Computed values

low-density a-InGaZnO4 (ρ = 5.53 g/cm³), O atom (bonded to 2 Ga and 1 Zn; 3.55 Å from the defect) at an O vacancy holding one H (charge -1; as H on metal; the missing O was bonded to 2 In, 1 Ga and 1 Zn; nearest metals Zn at 1.6 Å, In at 2.0 Å, In at 2.7 Å, Ga at 3.3 Å and Zn at 3.4 Å) | r2SCAN meta-GGA (remark: not checked against measurements; a learned potential made the glass; metals trap two of the electrons, and in HSE06 such forms are almost never as stable as charge +1; includes a lasting rearrangement of the glass; without the cell's charged background, about 0.2 eV higher per unit of positive charge; with the core hole its sign may differ) | O 1s BE shift (initial state only) vs. mean O BE of the defect-free film 0.43 eV | initial-state contribution to the O 1s binding energy shift, referenced to the same atom with no defect present 0.17 eV
amorphous In-Ga-Zn oxide (In:Ga:Zn = 1:1:2), O atom (bonded to 2 In and 2 Zn; 3.92 Å from the defect) at an O vacancy (charge +2; the missing O was bonded to 3 In and 1 Zn; nearest metals In at 2.1 Å, In at 2.2 Å, Zn at 2.4 Å, In at 2.8 Å and Zn at 3.5 Å) | r2SCAN meta-GGA (remark: not checked against measurements; a learned potential made the glass; includes a lasting rearrangement of the glass; without the cell's charged background, about 0.2 eV higher per unit of positive charge; with the core hole its sign may differ) | O 1s BE shift (initial state only) vs. mean O BE of the defect-free film -0.15 eV | initial-state contribution to the O 1s binding energy shift, referenced to the same atom with no defect present -0.14 eV
amorphous In-Ga-Zn-O (In:Ga:Zn = 4:2:3), O atom (bonded to 1 In and 3 Zn; 3.28 Å from the defect) at an O vacancy holding one H (charge +1; as H on metal; the missing O was bonded to 1 In, 1 Ga and 1 Zn; nearest metals Ga at 1.9 Å, Zn at 2.3 Å, In at 2.6 Å, Zn at 3.0 Å and In at 3.5 Å) | r2SCAN meta-GGA (remark: not checked against measurements; a learned potential made the glass; without the cell's charged background, about 0.2 eV higher per unit of positive charge; with the core hole its sign may differ) | O 1s BE shift (initial state only) vs. mean O BE of the defect-free film -0.23 eV | initial-state contribution to the O 1s binding energy shift, referenced to the same atom with no defect present 0.04 eV